Simulation summary

- I (iodine) (#5), substitutional chlorine (site 3 of 4), 1 in 24: PET-OMat-S+D3(BJ) (machine-learned potential) substitution energy -0.41 eV
- Cd₃Zn₂Se₂Te₃ (#44): Stillinger-Weber (force field) lowest optical phonon at the zone centre (negative if imaginary) 42.39 cm⁻¹
- Bi₂Se₃ (bismuth selenide) (#11), (100) slab, 14.4 Å film: mBEEF electron affinity 4.62 eV
- infinite-layer CaCuO₂, tungsten substitutional on calcium, 12.5% W: DFT (PBEsol) density of states within about 0.4 eV of the Fermi level 0.302 states/eV per atom
- Pb₄CdSTe₄ (#2), neutral cadmium interstitial, 30-atom cell, from the pure elements: hybrid DFT (HSE06) (remark: doubtful: it includes the strain energy of another functional's geometry) formation energy 1.78 eV
- MnAl₁₂ (#204), iron substitutional on manganese, 1 in 4: optB88-vdW (remark: doubtful: it includes the strain energy of another functional's geometry) substitution energy 0.04 eV
- Y₆BS₅ (#12): DFT (r2SCAN) lattice constant a 6.768 Å, lattice constant b 11.71 Å, lattice constant c 6.765 Å
- Hf₂TaS₄Se₂ (#156), iron substitutional on tantalum, 1 in 4: HSEsol density of states within about 0.4 eV of the Fermi level 0.146 states/eV per atom
- ordered InP₀.₂As₀.₈ (#139), (100) slab, 7.9 Å film: WC (remark: doubtful) density of states within about 0.2 eV of the Fermi level 0.487 states/eV per atom
- TiTaAlC (P-6m2), B substituting for C, 1 in 8: PET-OMAD-S (machine-learned potential) substitution energy 1.05 eV
- V2WB6 (P6/mmm), neutral V vacancy, 27-atom cell, from the pure elements: DFT (PBEsol) formation energy 1.66 eV
- Ti₂MoAu (#123), (110) slab, 11.3 Å film: mBEEF density of states within about 0.2 eV of the Fermi level 0.799 states/eV per atom
- mitrofanovite Pt₃Te₄ (#166): hybrid DFT (HSE06) density of states within about 0.4 eV of the Fermi level 0.265 states/eV per atom
- Rb₂GeAs₂ (#72): ωB97X calculated widest gap near the Fermi level 5.502 eV, calculated gap between filled and empty levels 5.502 eV
- Mn2Pd7Sn3 (I4/mmm), neutral Pd vacancy (next to 8 Pd and 6 Sn), 24-atom cell: DFT (PBEsol) (remark: doubtful: it relaxed to a cell whose proportions differ from the given one's by over 8%) density of states within about 0.4 eV of the Fermi level 0.493 states/eV per atom, spin polarisation near the Fermi level -16.75 %, net spin moment of the cell 16.77 μB, largest spin moment on one atom 3.971 μB
- MgCd₂SSe₂ (#44): DFT (PBEsol) bulk modulus 53 GPa
- RbLiZnO₂ (#12), (110) slab, 12.7 Å film: MACE-MPA-0 (machine-learned potential) surface energy 0.69 J/m²
- La₂Ni₂GeSi (#187): HISS density of states within about 0.4 eV of the Fermi level 0.559 states/eV per atom
- Zr₂Si (dizirconium silicide) (#140), copper substitutional on silicon, 1 in 8: DFT (r2SCAN) lattice constant a 6.614 Å, lattice constant c 5.321 Å, mean distance from the doped site to its 10 nearest neighbours 2.798 Å, change in volume per atom -0.037 %
- MgIn2SnO6 (R3), neutral Sn vacancy, 40-atom cell: DFT (LDA) net spin moment of the cell 4 μB, largest spin moment on one atom 0.576 μB
- NiSeS (P213), (001) surface, 14.2 Å film: DFT (LDA) calculated band gap 0.00 eV
- MgV₂O₂F₈, neutral missing vanadium atom in a sheet, 26-atom cell: r2SCAN+D3(BJ)-ATM net spin moment of the cell 1 μB, largest spin moment on one atom 0.496 μB
- Rh₂NiGa₃ (#123), (110) slab, 8.5 Å film: hybrid DFT (HSE06) work function 4.77 eV
- Cd₇HgSe₇Te (#156), neutral hydrogen interstitial, 48-atom cell: DFT (r2SCAN) calculated widest gap near the Fermi level 0.525 eV, calculated gap between filled and empty levels 0.000 eV